Within transition-state theory on rev-vdW-DF2//r²SCAN+rVV10, the etch step (*Si)SiHCl2 + HF(g) + H2O(g) → *SiH + H2O(g) + SiHCl2F(g) (HF breaking the last Si-Si back bond, with H2O as the proton's relay) on H/Si(111) at a coverage of one H on every top-layer Si atom (1.15 nm² supercell) (remark: r2SCAN+rVV10 missed its lab check on barriers; a lower path may exist) is found to have a log10 of the rate constant in s⁻¹ for reaction from the adsorbed state at 25 °C of -20.1, a log10 of the rate constant in s⁻¹ for reaction from the adsorbed state at 250 °C of -7.0 and a log10 of the rate constant in s⁻¹ for reaction from the adsorbed state at 600 °C of 0.0.